Simulation summary

formula  case  functional  outward dipole moment of the cell with the products adsorbed, relative to the unreacted surface [e Å]
H/Si(100)-(2×1) with H-Si-Si-H dimers  etch step F2(g) → F (on a further Si) + F (on the site's own Si), with the surface's Si-Si (the named bond) parted (the first reaction of F2 near the Si-Si back bond of (*O)(*Si)(*SiH)SiH; O inserted in one of its back bonds), 1.18 nm² cell  r2SCAN+rVV10  -0.13